Computed values

When a Zn atom (bonded to 4 O; 3.89 Å from the defect) at an O vacancy holding one H (charge +1; as H on metal; the missing O was bonded to 4 Zn; nearest metals Zn at 1.9 Å, Zn at 2.0 Å, Zn at 2.2 Å, Zn at 2.3 Å and Zn at 2.7 Å) in amorphous In-Zn oxide (In:Zn = 1:5) is calculated with HSE06 on r²SCAN geometries (remark: such values missed their lab check; a learned potential made the glass), the ⁶⁷Zn NQCC (C_Q) is 35.3 MHz.
When a Zn atom (bonded to 4 O; 2.50 Å from the defect) at an O vacancy holding two H (charge +2; as one H on metal and a hydroxyl; the missing O was bonded to 4 Zn; nearest metals Zn at 1.9 Å, Zn at 1.9 Å, Zn at 2.3 Å, Zn at 2.9 Å and Zn at 3.1 Å) in amorphous ternary oxide containing gallium and zinc in a mole ratio of 1 to 5 is calculated with LAK on r²SCAN geometries (remark: such values missed their lab check; a learned potential made the glass; the sign means little, as η is near 1), the ⁶⁷Zn NQCC (C_Q) is 22.7 MHz.
We ran LAK on r²SCAN geometries on a Zn atom (bonded to 4 O at 1.89 to 2.20 Å) in amorphous Ga-Zn oxide (Ga:Zn = 1:2) (defect-free, quenched sample 5) (remark: such values missed their lab check; a learned potential made the glass) and found that its ⁶⁷Zn NQCC (C_Q) is 30.3 MHz.
When a Zn atom (bonded to 4 O; 3.40 Å from the defect) at an O vacancy holding one H (charge -1; as H on metal; the missing O was bonded to 3 In; nearest metals In at 2.1 Å, In at 2.6 Å, In at 2.6 Å, Ga at 2.6 Å and Ga at 3.1 Å) in amorphous In-Ga-Zn oxide (In:Ga:Zn = 2:1:3) is calculated with LAK on r²SCAN geometries (remark: such values missed their lab check; a learned potential made the glass; the structure isn't a minimum in HSE06; it may ionize in a larger cell; metals trap two of the electrons, and in HSE06 such forms are almost never as stable as charge +1), the ⁶⁷Zn NQCC (C_Q) is -26.3 MHz.
We ran r2SCAN on a Zn atom (with a share of the trapped electrons; neighbours O at 1.95, 2.07 and 2.10 Å; nearest metal Ga at 2.43 Å; 1.54 Å from the defect) at an O vacancy (charge 0; the missing O was bonded to 1 Ga and 2 Zn; nearest metals Ga at 1.4 Å, Zn at 1.5 Å, Zn at 1.8 Å, Ga at 3.3 Å and Ga at 3.4 Å) in amorphous Ga-Zn oxide (Ga:Zn = 1:1) (remark: such values missed their lab check; a learned potential made the glass) and found that its ⁶⁷Zn NQCC (C_Q) is -23.7 MHz and its asymmetry parameter η of the electric field gradient tensor is 0.58.
We ran HSE06 on r²SCAN geometries on a Zn atom (bonded to 4 O and 1 H; to 4 O without the defect; 1.97 Å from the defect) at an O vacancy holding one H (charge +1; as H on metal; the missing O was bonded to 4 Zn; nearest metals Zn at 1.9 Å, Zn at 2.0 Å, Zn at 2.0 Å, Zn at 3.0 Å and Zn at 3.5 Å) in amorphous ternary oxide containing indium and zinc in a mole ratio of 1 to 3 (remark: such values missed their lab check; a learned potential made the glass) and found that its ⁶⁷Zn NQCC (C_Q) is 10.8 MHz.
We ran r2SCAN on a Zn atom (bonded to 4 O; 3.59 Å from the defect) at an O vacancy holding one H (charge +1; as H on metal; the missing O was bonded to 2 In and 2 Zn; nearest metals Zn at 1.9 Å, In at 2.0 Å, Zn at 2.3 Å, In at 2.4 Å and Zn at 3.3 Å) in amorphous ternary oxide containing indium and zinc in a mole ratio of 1 to 2 (remark: such values missed their lab check; a learned potential made the glass) and found that its ⁶⁷Zn NQCC (C_Q) is -15.6 MHz and its asymmetry parameter η of the electric field gradient tensor is 0.59.